Computed values

The reaction GaCH3(g) + H* → GaH(CH3)* (insertion in a surface bond) at a surface Si atom on hydrogen-covered (110) surface of silicon (cell area 1.25 nm²) was studied in RPBE//r2SCAN+rVV10 (remark: not checked against measurements), where its adsorption energy E_ads of the reactant (negative = exothermic) equals 0.15 eV and its final-state energy referenced to the separated reactants equals -0.56 eV.
Within r2SCAN+rVV10, the reaction Si2H6(g) → Si2H5* + H* (dissociative adsorption) at the two atoms of one dimer (bare Si and bare Si) on clean Si0.5Ge0.5(001)-(2×1) surface, pseudomorphically strained to Si (−2.0% strain) (2.36 nm² supercell) (remark: not checked against measurements; one random arrangement of the alloy) is found to have an E_ads before reaction (negative = bound) of -0.60 eV and a product energy referenced to the separated reactants of -2.55 eV.
Within HSE06-D3(BJ)//r2SCAN+rVV10, the etch step (*O)Si(CH3)3 + HF(g) → *OH + SiF(CH3)3(g) (HF breaking the last Si-O back bond) on trimethylsilylated α-cristobalite SiO2(101) with 2.4 OSiMe3 and 2.4 OH per nm² (1.63 nm² supercell) (remark: not checked against measurements) is found to have an E_ads before reaction (negative = bound) of -0.52 eV, an energy of reaction between the separated reactants and the separated products of -0.22 eV, a reaction energy from the separated reactants to the separated products, at the best site found of -0.32 eV, an energy change from the separated reactants to the products as adsorbed, desorption not included of -0.85 eV and a desorption energy of the product molecule of 0.63 eV.
The reaction SiHCl3(g) → SiHCl2* + Cl* (dissociative adsorption) at the two atoms of one dimer (bare Ge and bare Ge) on otherwise Cl-saturated Ge(001)(2×1) (2.56 nm² supercell) was studied in HSE06-D3(BJ)//r2SCAN+rVV10 with a ωB97M-V cluster correction (remark: not checked against measurements), where its E_ads before reaction (negative = bound) equals -0.81 eV and its product energy referenced to the separated reactants equals -1.41 eV.
The reaction N-SiH(NMe2)2* + H → N-SiH(NMe2)(NMeCH2)* + H2 (hydrogen abstraction by a radical; following N-H* + SiH(NMe2)3 → N-SiH(NMe2)2* + HNMe2; the grafted Si is bonded to one NH of the surface) on β-Si3N4(0001) with 6.0 surface NH2 and 6.0 surface NH species per square nanometre (1.50 nm² supercell) was studied in HSE06-D3(BJ)//r2SCAN+rVV10 (remark: not checked against measurements), where its E_ads before reaction (negative = bound) equals 0.05 eV, its E(separated products) − E(separated reactants) equals -0.43 eV, its E_rxn with the gaseous product still adsorbed, relative to the separated reactants equals -0.49 eV and its desorption energy E_des (gaseous product) equals 0.05 eV.
Within RPBE//r2SCAN+rVV10, the etch step CHF3(g) → CHF2 (on 1 S) + F (on 2 Mo) (CHF3 breaking its C-F bond) on monolayer MoS2, with one top S in 16 missing (1.40 nm² cell) (remark: not checked against measurements) is found to have an E_ads before reaction (negative = bound) of 0.12 eV and an energy of reaction, separated reactants to product of 2.02 eV.
The reaction O-H* + Hf(NMe2)4 → O-Hf(NMe2)3* + HNMe2 (first ligand exchange) on amorphous HfO2 surface bearing 6.7 OH groups per nm² (1.19 nm² supercell) was studied in r2SCAN+rVV10 (remark: not checked against measurements; one patch of a glass that a learned potential made), where its E_ads before reaction (negative = bound) equals -2.19 eV, its E(separated products) − E(separated reactants) equals -2.08 eV, its reaction energy at the most stable site found, from separated reactants to separated products equals -2.44 eV, its E_rxn with the gaseous product still adsorbed, relative to the separated reactants equals -3.17 eV and its desorption energy E_des (gaseous product) equals 1.08 eV.
Within RPBE//r2SCAN+rVV10, the etch step ClF3(g) → ClF2 (on 1 O) + F (on 1 Ti) (ClF3 breaking its Cl-F bond) on bare rutile TiO2(110) (1.15 nm² cell) (remark: not checked against measurements; sensitive to the slab's thickness) is found to have an E_ads before reaction (negative = bound) of 0.10 eV and an energy of reaction, separated reactants to product of -0.87 eV.